Computed values

* Cd3 Mg2 Se3 Te2 (11-20) surface (R3m), t_film = 8.8 Å: HSE06 ionization potential 6.1 eV
* Ge2 O8 Sn1 Ti1 (Immm): SCAN (remark: doubtful: it includes the strain energy of another functional's geometry) enthalpy of formation -2.2 eV per atom
* In2 Mg1 O6 Sn1 (R3), neutral tin vacancy defect, periodic cell with 40 atoms: GGA-PBEsol total magnetic moment per cell 4.001 Bohr magnetons, maximum spin magnetic moment on a single atom 0.447 Bohr magnetons
* Mg2Pd4Sn3, (001) film, about 9 Å thick ({0001} on the underlying hexagonal axes), with Si for the outermost Sn: optB88-vdW DOS near EF (about ±0.2 eV) 0.430 states/eV per atom